Simulation summary

Crystal  Space group  System  Functional  Calculated energy gap between occupied and unoccupied states [eV]
ordered Mg0.4Zn0.6O  Imm2  nitrogen atom occupying an oxygen lattice site (next to 3 Mg and 1 Zn), x_N = 10%  WC  0.000
ordered Si0.5Ge0.5  P1  neutral vacant silicon site (site 3 of 4), supercell of 32 atoms  DFT-PBE  0.000
Ta2NbVO10  Pm  nitrogen atom occupying an oxygen lattice site (site 2 of 10), x_N = 10%  DFT-r2SCAN  0.000
ordered In0.4Ga0.6Sb  P1  -  HSE03  0.072